{"compound": "tetragonal Y2PdAu3Ga4", "space_group": "P-4m2", "method": "r²SCAN", "real part of the dielectric function at 633 nm": -6.6, "dielectric loss factor ε″ at 633 nm wavelength": 15}
{"compound": "tetragonal Ba2PdPt4Ga3", "space_group": "P-4m2", "method": "r²SCAN", "real part of the dielectric function at 633 nm": -2.0, "dielectric loss factor ε″ at 633 nm wavelength": 15}
{"compound": "monoclinic V8Cr2Co", "space_group": "C2/m", "method": "r²SCAN", "real part of the dielectric function at 633 nm": -4.9, "dielectric loss factor ε″ at 633 nm wavelength": 29}
{"compound": "orthorhombic NbFe3B2", "space_group": "Cmmm", "method": "r²SCAN", "real part of the dielectric function at 633 nm": 1.6, "dielectric loss factor ε″ at 633 nm wavelength": 22}
{"compound": "orthorhombic La2YRu", "space_group": "Cmcm", "method": "r²SCAN", "real part of the dielectric function at 633 nm": 0.85, "dielectric loss factor ε″ at 633 nm wavelength": 20}
{"compound": "Co3FeS4", "space_group": "P-43m", "method": "r²SCAN", "real part of the dielectric function at 633 nm": 6.2, "dielectric loss factor ε″ at 633 nm wavelength": 12}
{"compound": "AlB2-type MnB2", "method": "r²SCAN", "real part of the dielectric function at 633 nm": 0.18, "dielectric loss factor ε″ at 633 nm wavelength": 17}
{"compound": "tetragonal HfTiZn2", "space_group": "P4/mmm", "method": "r²SCAN", "real part of the dielectric function at 633 nm": -1.1, "dielectric loss factor ε″ at 633 nm wavelength": 18}
{"compound": "Ca2Ge2Si", "space_group": "C2/m", "method": "r²SCAN", "real part of the dielectric function at 633 nm": 7.0, "dielectric loss factor ε″ at 633 nm wavelength": 13}
{"compound": "hexagonal Hf4SnC2P", "space_group": "P-6m2", "method": "r²SCAN", "real part of the dielectric function at 633 nm": -0.91, "dielectric loss factor ε″ at 633 nm wavelength": 21}
{"compound": "Ti6NSe2", "space_group": "C2/m", "method": "r²SCAN", "real part of the dielectric function at 633 nm": -1.3, "dielectric loss factor ε″ at 633 nm wavelength": 22}
{"compound": "1T-CoSe2", "method": "r2SCAN+rVV10", "real part of the dielectric function at 633 nm": 0.88, "dielectric loss factor ε″ at 633 nm wavelength": 17}